Computed values

[r²SCAN+rVV10] Zn3Se2S (space group P3m1): magnetic moment = 0.0 μB/atom
[r²SCAN+rVV10] Ga7Se10 (space group C2): bulk modulus = 37 GPa
[r²SCAN] ScHfTi2N4 (space group R-3m): D_calc = 7.45 g/cm^3, energy above the lowest-energy combination of other phases = 50 meV/atom, atomisation energy per atom = 6.84 eV atom⁻¹, Fermi-level density of states = 0.36 per eV per atom
[r²SCAN] Hf3N4 (space group Pbam): D_calc = 11.84 g/cm^3, atomisation energy per atom = 7.34 eV atom⁻¹ [observed: Hf3N4 (cubic (c-Hf3N4), I-43d): density 13.06 g/cm³]
[r²SCAN] Co2Pd (space group I4/mmm): D_calc = 10.07 g/cm^3, energy above the lowest-energy combination of other phases = 64 meV/atom, atomisation energy per atom = 4.47 eV atom⁻¹, Fermi-level density of states = 0.80 per eV per atom
[r²SCAN] 4H-BaMnO3(20-21) slab (space group P6_3/mmc): γ_surf = 1.1 J m-2
[r²SCAN] ThIr2 (space group Fd-3m), elements: metals: formation energy of the most stable exchange antisite pair = 3.46 eV
[r²SCAN] Ti2AlB6 (space group C2/m): heat of formation = -0.7 eV atom⁻¹
[r²SCAN] Na2Mg5HfTa4Ru4 (space group I4mm): magnetic moment = 0.0 μB/atom
[r²SCAN+rVV10] CsK2Sc9Te12 (space group C2/m): D_calc = 5.06 g/cm^3, energy above the lowest-energy combination of other phases = 7 meV/atom, atomisation energy per atom = 4.36 eV atom⁻¹, Fermi-level density of states = 0.36 per eV per atom
[r²SCAN] GdPd6Sn (space group Fm-3m) (remark: the magnetic order is undecided): magnetic moment = 0.9 μB/atom
[r²SCAN+U] cubic perovskite AgNiF3: magnetic moment = 0.0 μB/atom
[r²SCAN] Si37C35(10-10) slab (space group P3m1): γ_surf = 2.3 J m-2
[r²SCAN] NaCoP (space group P4/nmm) (remark: the magnetic order is undecided): largest atomic magnetic moment = 0.58 μB, saturation magnetization = 0.14 T, absolute DOS spin polarization at EF = 50 %, energy of the lowest non-ferromagnetic order relative to the ferromagnetic state = 1 meV per magnetic atom
[r²SCAN] LaYTiO5 (space group P2_1/m): volume per atom = 14 A^3/atom
[HSE06] Lu2WO6 (space group P2/c), NSP calculation: heat of formation = -3.1 eV atom⁻¹
[HSE06] YHF2 (space group P21/m): calculated E_gap = 5.5 eV
[r²SCAN] KSc(CO3)2 (space group R-3): modulus of rigidity = 26 GPa, Young modulus = 67 GPa
[r²SCAN] Sc2CuAgSn2 (space group P-4m2): magnetic moment = 0.0 μB/atom
[r²SCAN+U] LiNbO3-type FeGaO3 (space group R3c): heat of formation = -1.9 eV atom⁻¹
[r²SCAN] GaAl3N4 (space group P6_3mc): bulk modulus = 207 GPa
[r²SCAN] PbY8Ta3O21(130) slab (space group C2): γ_surf = 1.2 J m-2
[r²SCAN+rVV10] Cs2InBTe5 (space group P-1): heat of formation = -0.6 eV atom⁻¹
[r²SCAN] Tl6WO12 (space group R-3): D_calc = 10.25 g/cm^3, energy above the lowest-energy combination of other phases = -5 meV/atom, atomisation energy per atom = 3.96 eV atom⁻¹